* bare Si(001) slab with the (2×1) reconstruction, band of the antisymmetric B-H stretch of BH2 bonded to two Ge (one mode per cell) at the reacting site after the step BH3(g) → BH2* + H* (at the two atoms of one dimer (bare Ge and bare Ge)), 2.4 nm² cell: DFT-PBEsol (remark: not checked against measurements; the product may have lower forms; rough, from few k-points) infrared intensity per cell, sum of the two in-plane polarizations 20 km/mol